DFT results

r2SCAN predicts that a neutral Cu vacancy in Cu2CdSiTe2S2 (space group C2) has a change of the net moment by a vacancy of 0.00 μB.
r2SCAN gives a neutral Ga vacancy defect (VGa) in spinel Ga2CdO4 (space group Fd-3m) a change of the net moment by a vacancy of 1 μB.
r2SCAN gives a neutral S vacancy defect (VS) in Sc3TeS (space group P21/m) a change of the net moment by a vacancy of 3.77 μB.
r2SCAN gives a neutral Ir vacancy defect (VIr) in Ir2Co (space group Immm) a change of the net moment by a vacancy of 1.55 μB.
r2SCAN+rVV10 gives a neutral O vacancy in Bi6TeO12 (space group R-3) a change of the net moment by a vacancy of 0.00 μB.
r2SCAN+rVV10 predicts that a neutral O vacancy in Na2TeO4 (space group Pbcn) has a change of the net moment by a vacancy of 0.00 μB.
r2SCAN+rVV10 gives a neutral In vacancy defect (VIn) in InScS3 (space group I41/amd) a change of the net moment by a vacancy of 1 μB.
r2SCAN predicts that a neutral S vacancy defect (VS) in cobaltite (CoAsS) has a change of the net moment by a vacancy of 0.00 μB.
r2SCAN+rVV10 predicts that a neutral Te vacancy defect (VTe) in OsSbTe (space group P21/c) has a change of the net moment by a vacancy of 0.00 μB.
r2SCAN predicts that a neutral Na vacancy in NaAuPb2 (space group Cmcm) has a change of the net moment by a vacancy of 0.00 μB.
r2SCAN predicts that a neutral Ca vacancy in CaMg2N2 (space group P-3m1) has a change of the net moment by a vacancy of 1.22 μB.
r2SCAN+rVV10 gives a neutral Al vacancy in Al2BiSb (space group I-42d) a change of the net moment by a vacancy of 0.00 μB.
r2SCAN predicts that a neutral N vacancy defect (VN) in CuZr4N2 (space group Cmcm) has a change of the net moment by a vacancy of 0.00 μB.
r2SCAN+rVV10 gives a neutral Se vacancy in BaZnGeSe4 (space group Ama2) a change of the net moment by a vacancy of 0.00 μB.
r2SCAN gives a neutral Sc vacancy defect (VSc) in Pt5MgSc4 (space group P4/mmm) a change of the net moment by a vacancy of 0.00 μB.
r2SCAN predicts that a neutral Pb vacancy defect (VPb) in SnTi2PbO6 (space group P4mm) has a change of the net moment by a vacancy of 0.00 μB.